First-principles data

r2SCAN+SOC predicts that the SnGe2 (001) surface (Cmcm, orthorhombic) (H-terminated 3.4 Å slab) has an electron affinity of 4.1 eV. LDA (VWN) gives a slab model of the (111) surface of TiAl3 (thickness of about 9 Å, with substitution of the outermost Al by Ir) a density of states within about 0.2 eV of the Fermi level of 0.757 states/eV per atom. r2SCAN+SOC gives W substituting for Hf (site 2 of 4) in Hf7TiC8 (R-3m) (1 in 21) (remark: doubtful: it includes the strain energy of another functional's geometry) a substitution energy of 2.1 eV. HISS gives the Sr2Pt2Al3 (001) surface (C2/m, monoclinic) (d_slab = 19.4 Å) a work function of 3.2 eV. DFT-PBEsol gives LaTi15Ni8 (Imm2) a density of states within about 0.4 eV of the Fermi level of 1.486 states/eV per atom. HISS predicts that the Ga3N2P (010) surface (Cmc2_1, orthorhombic) (d_slab = 8.8 Å) (remark: doubtful: it includes the strain energy of another functional's geometry) has a surface energy of 1.2 J/m2. SCAN+rVV10 predicts that Zr2SnTiTe8 (C2/m, monoclinic) (remark: doubtful: it includes the strain energy of another functional's geometry) has an energy of mixing from Zr3TiTe8 and Sn3TiTe8 in the R-3m structure of 21.62 meV/atom. DFT-r2SCAN gives ordered FrAg2CuTe1.5S0.5 (Cm, monoclinic) an energy of formation of -0.4 eV/atom.